First-principles data

Calculations on an As–Mg defect pair (As_C–Mg_C) in diamond (C) (charge -1, atom: As with 3 C at 1.82 Å and 1 Mg at 2.16 Å, part of the defect) with HSE06 ΔSCF on r2SCAN geometries (remark: such values missed their lab check; one k-point can split like atoms by about 0.3 eV) yield an As 3d XPS chemical shift vs. As on the C site (q = +1) of -4.31 eV.
With r2SCAN ΔSCF, we obtain for a Mg–H defect pair (Mg_Ga–H_i) in zinc-blende GaAs (F-43m, cubic) (charge 0, atom: As with 3 Ga at 2.42 to 2.43 Å and 1 Mg at 2.48 Å, 2.5 Å from the defect) (remark: such values missed their lab check; one k-point can split like atoms by about 0.3 eV) an As 3d core-electron binding energy shift (ΔCEBE) relative to the pristine lattice of -0.39 eV, an initial-state As 3d binding-energy shift with respect to the pristine crystal of -0.49 eV and a screening contribution to the As 3d binding-energy shift with respect to the pristine crystal of 0.10 eV.
Calculations on an As atom (bonded to 1 As at 2.44 Å, 1 Al at 2.46 Å, 1 Ga at 2.60 Å and 1 In at 2.70 Å; 4.3 Å from the defect's centre; 1.2 Å into the In0.5Ga0.5As from the interface) at a regular As-As bond with added 2 H (charge +2; 1.1 Å into the In0.5Ga0.5As from the interface) in a stack of Al2O3 on arsenic-terminated (001) In0.5Ga0.5As with HSE06 ΔSCF (remark: atoms' shifts narrowly missed their lab check; one small model of the interface; the alloy is an ordered stand-in; atoms move off their sites) yield an EB(As 3d) − ⟨EB⟩(As 3d inside defect-free In0.5Ga0.5As) of 1.02 eV.
With r2SCAN ΔSCF, we obtain for an As–Si defect pair (As_Ge–Si_Ge) in rutile GeO2 (charge +1, atom: As with 6 O at 1.83 to 1.86 Å, part of the defect) (remark: such values missed their lab check) an As 3d XPS chemical shift vs. As on the Ge site (q = +1) of -0.03 eV, an As 3d initial-state CLS vs. As_Ge (q = +1) of -0.03 eV and a final-state relaxation contribution to the As 3d BE shift (reference: As on the Ge sublattice at charge +1) of 0.00 eV.
With PBEsol ΔSCF on r2SCAN geometries, we obtain for a Si–vacancy defect pair (Si_In–Va_In) in CuAu-I ordered In0.5Ga0.5As (In and Ga in alternate (001) planes (the real alloy is mostly random), charge -2, atom: As with 2 Ga at 2.45 Å and 1 In at 2.61 Å, 2.2 Å from the defect) (remark: such values missed their lab check; one k-point can split like atoms by about 0.3 eV) an As 3d core-electron binding energy shift (ΔCEBE) relative to the pristine lattice of -0.86 eV.